Computed values

crystal & space group & method & average volume per atom [Å^3/atom] \\
\hline
Sr2HfSnO6 (strontium hafnium tin oxide) & #87 & r²SCAN & 13 \\
InSe (indium selenide) & #58 & GGA-PBEsol & 26 \\